Simulation summary

| Compound | Space group | Functional | Refractive index at long wavelengths | Electronic permittivity | Refractive index at 589 nm | Birefringence at long wavelengths | Birefringence at 589 nm | Abbe number |
|---|---|---|---|---|---|---|---|---|
| NiGeO₃ | R3̄ | r2SCAN+U shifted to the HSE06 gap | 1.97 | 3.88 | 2.00 | 0.004 | 0.008 | 41 |
| Ag₂MgInF₇ weberite | - | r2SCAN shifted to the HSE06 gap | 1.55 | 2.39 | 1.56 | 0.007 | 0.007 | 54 |